Simulation summary

PBE predicts that tetragonal CsPb2Br5 has an E_form of -1.2 eV/atom.

r2SCAN predicts that SrCdSn (space group P63mc) has an E_form of -0.6 eV/atom.

PBE predicts that RuBeSi (space group I4mm) has an E_form of -0.6 eV/atom.

PBE gives Ti2NiCu (space group Pmma) an E_form of -0.2 eV/atom.

PBE gives ScPtAl (space group Pnma) an E_form of -1.1 eV/atom.

r²SCAN+U predicts that Lu2CoIrO6 (space group P21/c) has an E_form of -2.5 eV/atom.

r2SCAN predicts that Fe2IrTcO8 (space group C2) has an E_form of -1.4 eV/atom.

r²SCAN+rVV10 predicts that Y8P3I8 (space group P2/m) has an E_form of -1.6 eV/atom.

r2SCAN predicts that OsIF5 (space group C2/m) has an E_form of -1.6 eV/atom.

r²SCAN+rVV10 gives PrB2O4Cl (space group P-1) an E_form of -3.0 eV/atom.

r2SCAN predicts that Zr3Pt3BeSi2 (space group P-62m) (NSP calculation) has an E_form of -1.1 eV/atom.

r2SCAN gives K2Si2O5 (space group Aea2) an E_form of -2.7 eV/atom. When K2Si2O5 (monoclinic, Cc) is measured, the formation enthalpy is -2508.7 kJ/mol (298 K).

r²SCAN+rVV10 predicts that Li2Ca5 (space group R-3m) has an E_form of 0.1 eV/atom.

r2SCAN gives RuRh6B3 (space group P63mc) an E_form of -0.2 eV/atom.

PBEsol predicts that La4Ni3 (space group I-43d) has an E_form of -0.2 eV/atom.

r2SCAN gives Fe3IrP2 (space group Pmc21) an E_form of -0.3 eV/atom.

r2SCAN predicts that NdPS4 (space group I41/acd) has an E_form of -1.3 eV/atom.

HSEsol predicts that Ag2SiSe3 (space group Cc) has an E_form of -0.4 eV/atom.

PBE gives tetragonal BiCoO3 an E_form of -1.0 eV/atom.

r2SCAN predicts that LiSrInAs2 (space group I-4m2) has an E_form of -0.9 eV/atom.

r2SCAN gives β-Sn (NSP calculation) an E_form of 0.1 eV/atom. In the lab, Sn (grey tin, Fd-3m) shows a formation enthalpy of -2.09 kJ/mol, or -0.0217 eV/atom (298 K, relative to white tin).

HSE06+D3 gives CaMgZnBi2 (space group P3m1) an E_form of -0.5 eV/atom.

PBE predicts that Y2Ga3 (space group Immm) has an E_form of -0.6 eV/atom.

r2SCAN gives Sc3Fe8Al (space group P3m1) an E_form of -0.1 eV/atom.